First-principles data

According to r²SCAN, RuVB₂ [Pmc2₁] has a resistivity times mean free path along worst axis of 18.6 ×10⁻¹⁶ Ω m².
At the r2SCAN shifted to the HSE06 gap level, Zn₂SiO₄ [I-42d] shows an onset of direct absorption at 1 per μm of 4.99 eV, a theoretical onset above band gap of 0.25 eV, an onset of direct absorption at 10 per μm of 5.87 eV, a direct absorption at 589 nm of 0.00 per μm and an efficiency of an ideal solar cell 0.5 μm thick by direct absorption of 0.0 %.